Simulation summary

TASK gives complex of one oxygen vacancy and 2 hydrogen atoms near the a-HfO2/a-InGaZn4O7 interface (0.9 Å from interface 2 on the amorphous InGaZn4O7 side) (remark: one site in one model; a metastable level in HSE06; the glass itself may hold the carrier; the passivant doesn't stay bonded at the defect; the defect moves or rebonds away from this site; a nearby site is lower; a lower state of another sort isn't counted; its depth differs with its charge; the same calculation in HSE06 missed its lab check) a transition level above valence band of amorphous InGaZn4O7 (+4/+3) of 0.48 eV. r2SCAN predicts that complex of one oxygen vacancy and 2 hydrogen atoms near the a-Al2O3/a-InGaZn4O7 interface (0.4 Å from interface 2 on the amorphous Al2O3 side) (remark: one site in one model; one charge is only metastable; the passivant doesn't stay bonded at the defect; a nearby site is lower; a lower state of another sort isn't counted; includes a wider rearrangement of the stack; an unsure charge correction; the same calculation in HSE06 missed its lab check) has a transition level above valence band of amorphous InGaZn4O7 (+4/+2) of 1.61 eV.